## CH3N(CH3)CH2C(CH2)O* ⟶ CH3N(CH3)CHC(CH2)O* + H* at the Ni-terminated (100) facet of δ-phase Ni2Si (lattice constants b < a < c)
harmonic transition-state theory on r2SCAN+rVV10//rev-vdW-DF2 results
remark: the same calculation in rev-vdW-DF2 missed its lab check on barriers
log10 of the forward rate constant in s⁻¹ (200 °C): 3.0
log10 of the forward rate constant in s⁻¹ (300 °C): 5.1
log10 of the forward rate constant in s⁻¹ (400 °C): 6.6
log10 of the backward rate constant in s⁻¹ (300 °C, per site at unit coverages): 7.0

## fcc Rh(001)/O/fcc Rh(001) junction with 15.6 O atoms per nm², sequence from the lowest layer up, close-packed atomic rows parallel to each other
r2SCAN + Landauer transport results
remark: this method missed its lab check on sharp joins of pure metals; an idealized interface
specific resistance: 0.649 fΩ m²
mean electron reflection probability: 60.6 %
Landauer conductance per area: 0.9333 ×10¹⁵ S/m²

## isolated neutral Y–Pb atom pair, ΔE = E_pair − ΣE_atom, lowest electronic state identified
scalar-relativistic MP2 results
remark: not checked against measurements
interaction energy (1 Å apart): 288.1 eV

## cadmium telluride [F-43m], Co_Cd at the ISF on the (111) plane, defect charge of 0
HSE06 on r2SCAN geometries results
remark: not checked against measurements
segregation energy (on the site nearest the fault plane, negative if bound): 0.014 eV
segregation energy (on the lowest site near the fault, negative if bound): 0.002 eV